Calculated properties

[harmonic transition-state theory on optB88-vdW//rev-vdW-DF2] cyclo[C(CHCH)CHCHCHCHCH]* → cyclo[C(CHC)CHCHCHCHCH]* + H* on Ru(0001) (remark: the same calculation in rev-vdW-DF2 missed its lab check on barriers): log10(k1/s⁻¹), forward step, T = 200 °C = 9.9, log10(k1/s⁻¹), forward step, T = 300 °C = 10.5, log10(k1/s⁻¹), forward step, T = 400 °C = 10.9, log10 of the reverse rate coefficient in s⁻¹ per surface site at 300 °C, for unit coverages of the reacting species = 7.9
[harmonic transition-state theory on optB88-vdW//rev-vdW-DF2] *MoCl5 → *MoCl4 + *Cl on Mo(110) predosed with hydrogen to 10.7 atoms nm⁻², A = 1.12 nm² (remark: the same calculation in rev-vdW-DF2 missed its lab check on clean surfaces' barriers; the layer rearranges into a higher form than its reference, and a lower one may exist; an adsorbed state may be short-lived; it may split as it lands; a ligand has nearly left the adsorbed molecule; the saddle has no imaginary mode on a rigid slab; may be too fast, as any rise to the separated fragments isn't counted): log10(k1/s⁻¹), forward step, T = 200 °C = 12.1, log10(k1/s⁻¹), forward step, T = 300 °C = 12.1, log10(k1/s⁻¹), forward step, T = 400 °C = 12.2